* bare NiSi (010) substrate (Pnma axes, b < a, c), surface Ni atom (bonded to 4 Si, and to N of the adsorbate; 0.4 Å above the adsorbate-free surface's top heavy atom) beside intact adsorbed Hf(NEtMe)4, surface concentration Γ = 0.44 nm⁻²: RPBE ΔSCF on r²SCAN+rVV10 geometries (remark: its lab check passed, but had no case like this; the thin slab distorts; the surface is metastable, as it has a lower form; its calibration, in a metal, may not carry over) EB(Ni 2p3/2) (EF = 0, calibrated to one experimental line) 853.06 eV